Simulation summary

[HSE06 ΔSCF on r2SCAN geometries] InGaZnO₄ (amorphous, low density, 4.75 g/cm³), O atom (neighbours Zn at 1.94 Å (which has 3 O), Zn at 2.06 Å (3 O), In at 2.20 Å (5 O), In at 2.21 Å (5 O); 2.78 Å from the defect) at an O vacancy (charge +2; the missing O was bonded to 1 In and 3 Zn; nearest metals In at 2.0 Å, Zn at 2.0 Å, Zn at 2.3 Å, Zn at 3.1 Å and Zn at 3.2 Å) (remark: not checked against measurements; a learned potential made the glass; without the cell's charged background, about 0.2 eV higher per unit of positive charge): O 1s core-level binding energy shift relative to the O average in the defect-free film = 0.50 eV